Computed values

Task: estimate the B3LYP-D4/C-PCM result for the first transition state in the aqueous cleavage of the Si-O bond of Si(OH)3-OH by NH3 (3 further explicit waters, etchant at 1 mol/L, associative path; at this point: Si-N forms).
Answer: attack angle relative to the bond to the leaving group 77 degrees